- Pd5B (P21/c), reactions: hydrogen, pH: 0: RPBE HER limiting potential (RPBE) -0.12 V, RPBE Gibbs free energy of hydrogen adsorption ΔG_H -0.12 eV